Calculated properties

When CsMnBi (P4/nmm) is calculated with DFT-r2SCAN, the Neel temperature is 230 K and the fastest magnon speed is 22 km/s.
When Ag2PdCr2S6 (C2/m) is calculated with DFT-r2SCAN, the Neel temperature is 105 K, the mean field temperature is 189 K, the Curie Weiss temperature is -90 K, the magnon bandwidth is 37 meV, the fastest magnon speed is 15 km/s and the slowest magnon speed is 3.9 km/s.
We ran DFT-r2SCAN on LaFeGa2 (Cmcm) and found that its Neel temperature is 355 K, its mean field temperature is 417 K, its Curie Weiss temperature is 152 K, its magnon bandwidth is 119 meV, its fastest magnon speed is 32 km/s and its slowest magnon speed is 23 km/s.
When Zr3MnAl3Ge2 (P-62m) is calculated with DFT-r2SCAN, the Neel temperature is 224 K, the mean field temperature is 493 K, the magnon bandwidth is 281 meV and the fastest magnon speed is 160 km/s.
When Ti5CuGa3 (P63/mcm) is calculated with DFT-r2SCAN, the Neel temperature is 109 K, the mean field temperature is 171 K and the magnon bandwidth is 152 meV.
When iron oxyfluoride (FeOF) (P21/c) is calculated with DFT-r2SCAN, the Neel temperature is 563 K and the slowest magnon speed is 9.7 km/s. Experimentally, FeOF (rutile, P42/mnm) has a Néel temperature of 315 K (approximate, Mössbauer).
We ran DFT-r2SCAN on alpha-MnSe (Fm-3m) and found that its Neel temperature is 128 K, its mean field temperature is 184 K, its Curie Weiss temperature is -335 K, its magnon bandwidth is 20 meV and its fastest magnon speed is 11 km/s. In experiments on it, the Néel temperature is 153 K (electrical resistance anomaly) and the Curie-Weiss temperature is -361 K (α, magnetic susceptibility).
We ran DFT-r2SCAN on SrCa3Mn3TiO12 (Amm2) and found that its Neel temperature is 110 K, its mean field temperature is 231 K, its magnon bandwidth is 48 meV, its fastest magnon speed is 15 km/s and its slowest magnon speed is 8.0 km/s.
We ran DFT-r2SCAN on Zr2NbGa2 (P4/mbm) (remark: The state that began with all its spins parallel has lost its moments, and lies 14 meV per spin above this order in r2SCAN, which is far less than parallel spins do in the model. So its spins don't follow the model, and none of these values can be relied on) and found that its Neel temperature is 161 K and its mean field temperature is 220 K.
We ran DFT-r2SCAN on Ca4BiS2 (Cmcm) and found that its Neel temperature is 33 K, its mean field temperature is 106 K, its Curie Weiss temperature is 75 K and its magnon bandwidth is 338 meV.
We ran DFT-r2SCAN on Ni4GeVO8 (I-4m2) and found that its Neel temperature is 141 K, its mean field temperature is 216 K, its Curie Weiss temperature is -22 K, its magnon bandwidth is 270 meV and its fastest magnon speed is 6.4 km/s.
We ran DFT-r2SCAN on Pd2TiAl (P4/mmm) and found that its Neel temperature is 152 K and its fastest magnon speed is 7.3 km/s.
When chromium(III) sulfide (Cr2S3) (P-1) is calculated with DFT-r2SCAN, the Neel temperature is 126 K, the mean field temperature is 231 K, the magnon bandwidth is 63 meV, the fastest magnon speed is 9.1 km/s and the slowest magnon speed is 5.6 km/s. In experiments on Cr2S3 (phase not stated), the Néel temperature is 120 K.
We ran DFT-r2SCAN on Ca3Fe4Si4 (I-43m) and found that its Neel temperature is 405 K, its mean field temperature is 697 K and its magnon bandwidth is 208 meV.
We ran DFT-r2SCAN on SrFe2AsP (I4mm) and found that its Neel temperature is 290 K and its slowest magnon speed is 34 km/s.
When TaFeCoZn (F-43m) is calculated with DFT-r2SCAN, the Neel temperature is 549 K, the mean field temperature is 731 K, the magnon bandwidth is 686 meV and the fastest magnon speed is 140 km/s.
When EuTa2O6 (Pnma) is calculated with r2SCAN+U, the Neel temperature is 1.6 K, the mean field temperature is 3.7 K, the Curie Weiss temperature is -2.7 K, the magnon bandwidth is 0.30 meV, the fastest magnon speed is 0.13 km/s and the slowest magnon speed is 0.05 km/s.
We ran DFT-r2SCAN on La2V2N5 (P1) and found that its Neel temperature is 58 K and its slowest magnon speed is 1.3 km/s.
When Nb6MnRu (I4/mmm) is calculated with DFT-r2SCAN, the Neel temperature is 494 K, the mean field temperature is 605 K, the Curie Weiss temperature is 333 K, the magnon bandwidth is 323 meV, the fastest magnon speed is 74 km/s and the slowest magnon speed is 46 km/s.
We ran DFT-r2SCAN on Sc2MgCo2 (Immm) and found that its Neel temperature is 116 K, its mean field temperature is 422 K, its Curie Weiss temperature is 116 K, its magnon bandwidth is 441 meV and its fastest magnon speed is 69 km/s.
We ran DFT-r2SCAN on Zr3MnRh2 (P4/mmm) and found that its Neel temperature is 1020 K, its fastest magnon speed is 31 km/s and its slowest magnon speed is 22 km/s.
When FeAl5 (I4/mcm) is calculated with DFT-r2SCAN (remark: With all its spins parallel, the crystal lies 8.3 meV per spin above this order in r2SCAN, which is far less than in the model. So its spins don't follow the model, and none of these values can be relied on), the Neel temperature is 363 K, the mean field temperature is 435 K, the Curie Weiss temperature is 40 K, the magnon bandwidth is 333 meV, the fastest magnon speed is 110 km/s and the slowest magnon speed is 77 km/s.
We ran DFT-r2SCAN on YScIn2 (Pmmm) and found that its Neel temperature is 164 K, its fastest magnon speed is 44 km/s and its slowest magnon speed is 24 km/s.
We ran DFT-r2SCAN on Ti3RuPd2 (P4/mmm) and found that its Neel temperature is 147 K and its Curie Weiss temperature is 229 K.